First-principles data

compound  space group  system  functional  remark  defect formation energy [eV]
aluminum selenide  Cc, #9  neutral aluminum vacancy (site 2 of 2), 30-atom cell, Se-rich growth conditions  PBEsol  -  1.70
SnGeSi2O8  Immm  neutral O vacancy (next to 1 Ge, 1 Si and 1 Sn), 36-atom cell, from the pure elements  PBEsol  -  4.11
Mg10InAs (magnesium indium arsenide)  Amm2, #38  neutral arsenic on the magnesium site (site 3 of 7), vs. pure elements, 36 atoms/cell  PBE  doubtful: it includes the strain energy of another functional's geometry  -0.53
Cd2Sn3O8 (cadmium tin oxide)  C2/m, #12  neutral cadmium vacancy, vs. pure elements, 26 atoms/cell  MACE-MPA-0 (machine-learned potential)  -  5.34
half-Heusler LiMgAs  -  neutral lithium on the magnesium site, vs. pure elements, 48 atoms/cell  PET-OMat-S+D3(BJ) (machine-learned potential)  -  0.53
ordered WS0.5Se1.5  Pmn21, #31  neutral tungsten vacancy (next to 3 S and 3 Se), vs. pure elements, 24 atoms/cell  r²SCAN+D3(BJ)  -  5.26
Fe-Co-Mn compound Fe2CoMn2  I4mm, #107  neutral manganese vacancy (next to 4 Co and 4 Fe), vs. pure elements, 25 atoms/cell  MACE-MPA-0 (machine-learned potential)  -  1.85
Cu8O3S  P-42m  neutral O vacancy (site 2 of 2), 24-atom cell, from the pure elements  PBE  doubtful: it includes the strain energy of another functional's geometry  1.34
Al4 N3 P1  P-43m, #215  neutral hydrogen interstitial defect, vs. pure elements, 64 atoms/cell  optB88-vdW  doubtful: it includes the strain energy of another functional's geometry  0.30
ordered ZnS0.5Se0.5  P3m1, #156  neutral selenium on the sulfur site (site 2 of 3), vs. pure elements, 48 atoms/cell  MACE-MPA-0 (machine-learned potential)  -  0.17
CuAl7  C2/m  neutral Al vacancy (site 2 of 4), 32-atom cell, Cu-rich  PET-OMat-S (machine-learned potential)  -  0.48
Al1 As3 B1 Ga1  P3m1, #156  neutral aluminum on the gallium site, vs. pure elements, 24 atoms/cell  SCAN  doubtful: it includes the strain energy of another functional's geometry  -0.40
CaCN2  R-3m  neutral Cu interstitial, 32-atom cell, from the pure elements  LDA  -  3.47
Hg6 S1 Se2 Te3  P3m1, #156  neutral mercury vacancy (site 6 of 6), vs. pure elements, 36 atoms/cell  MACE-MPA-0 (machine-learned potential)  -  0.94
ordered GaSe0.5S0.5  -  neutral selenium on the sulfur site in a sheet, vs. pure elements, 48 atoms/cell  LDA  doubtful: it includes the strain energy of another functional's geometry  0.29
rock-salt LaAs  Fm-3m  neutral La vacancy, 32-atom cell, La-rich  PBEsol  doubtful: it includes the strain energy of another functional's geometry  6.74